First-principles data

the fourth transition state in the aqueous cleavage of the Si-O bond of Si(OH)3-OSi(OSiH3)3 (a cluster model of SiO2) by water, 3 further explicit waters, in pure water, associative path; at this point: Si-O breaks
functional: ωB97M-V/SMD//B3LYP-D4
Wiberg bond order (WBO) of the silicon–oxygen bond to the leaving group: 0.19
IAO charge on the central Si atom: 1.91 e
leaving-oxygen IAO charge: -0.87 e

the intermediate in the aqueous cleavage of the Si-O bond of Si(C(CH3)3)(OH)2-OSiH3 (a cluster model of a low-k film or a silane's monolayer) by HF2⁻, 3 further explicit waters, etchant at 1 mol/L, associative path; at this point: adduct
functional: ωB97M-V/SMD//B3LYP-D4
Wiberg bond order (WBO) of the silicon–oxygen bond to the leaving group: 0.57
IAO charge on the central Si atom: 1.76 e
leaving-oxygen IAO charge: -1.04 e
WBI(Si–F, new bond): 0.40

intermediate in the aqueous cleavage of the Si-O bond of Si(CH2SiH3)(OH)2-OSiH3 (a cluster model of a low-k film or a silane's monolayer) by water (helped by H3PO4), 3 further explicit waters, etchant at 1 mol/L, associative path; at this point: adduct
functional: ωB97M-V/SMD//B3LYP-D4
Wiberg bond order (WBO) of the silicon–oxygen bond to the leaving group: 0.39
IAO charge on the central Si atom: 1.78 e
leaving-oxygen IAO charge: -0.84 e

first transition state in the aqueous cleavage of the Si-O bond of Si(NH2)2(OH)-OSiH3 (a cluster model of silicon oxynitride) by HO2⁻ (keeping its O-O bond), 3 further explicit waters, etchant at 1 mol/L, associative path; at this point: Si-O forms and H transfer
functional: ωB97M-V/SMD//B3LYP-D4
Wiberg bond order (WBO) of the silicon–oxygen bond to the leaving group: 0.60
IAO charge on the central Si atom: 1.79 e
leaving-oxygen IAO charge: -1.04 e
Wiberg index of the developing Si···O bond: 0.27

second transition state in the aqueous cleavage of the Si-O bond of Si(OH)3-OGe(OH)3 (a cluster model of SiGe's oxide) by two HF, 3 further explicit waters, etchant at 1 mol/L, its parts already together, associative path; at this point: Si-O breaks and H transfer
functional: ωB97M-V/SMD//B3LYP-D4
Wiberg bond order (WBO) of the silicon–oxygen bond to the leaving group: 0.19
IAO charge on the central Si atom: 1.97 e
leaving-oxygen IAO charge: -0.84 e

third transition state (TS3) in the aqueous cleavage of the Si-O bond of Si(OSiH₃)F₂-OSiH₃, a cluster model of SiO₂, by F⁻, 4 further explicit waters, etchant at 1 mol/L, associative path; at this point: 3 H transfers
functional: ωB97M-V/SMD//B3LYP-D4
Wiberg bond order (WBO) of the silicon–oxygen bond to the leaving group: 0.49
IAO charge on the central Si atom: 1.91 e
leaving-oxygen IAO charge: -0.99 e

third transition state in the aqueous cleavage of the Si-O bond of Si(OSiH3)2(OH)-OH (a cluster model of SiO2) by HF with H3PO4, 3 further explicit waters, etchant at 1 mol/L, its parts already together, associative path; at this point: Si-O breaks
functional: ωB97M-V/SMD//B3LYP-D4
Wiberg bond order (WBO) of the silicon–oxygen bond to the leaving group: 0.21
IAO charge on the central Si atom: 1.95 e
leaving-oxygen IAO charge: -0.74 e

third stable intermediate on the aqueous hydrolysis pathway for Si-O bond breaking in Si(OSiH₃)₂F-OSiH₃ as a cluster model of SiO₂, 3 further explicit waters, in pure water, associative path; at this point: adduct
functional: ωB97M-V/SMD//B3LYP-D4
Wiberg bond order (WBO) of the silicon–oxygen bond to the leaving group: 0.67
leaving-oxygen IAO charge: -1.01 e

second intermediate species formed when an aqueous OH⁻ ion breaks the silicon–oxygen bond of the SiO₂ model compound Si(OH)F₂-OSiH₃, 4 further explicit waters, etchant at 1 mol/L, associative path; at this point: adduct
functional: ωB97M-V/SMD//B3LYP-D4
Wiberg bond order (WBO) of the silicon–oxygen bond to the leaving group: 0.63
IAO charge on the central Si atom: 1.94 e
leaving-oxygen IAO charge: -1.01 e

second intermediate in the aqueous cleavage of the Si-O bond of SiF3-OSn(OH)3 (a cluster model of a silicate of Sn) by HF2⁻, 3 further explicit waters, etchant at 1 mol/L, associative path; at this point: adduct
functional: ωB97M-V/SMD//B3LYP-D4
Wiberg bond order (WBO) of the silicon–oxygen bond to the leaving group: 0.63
IAO charge on the central Si atom: 2.06 e
leaving-oxygen IAO charge: -0.86 e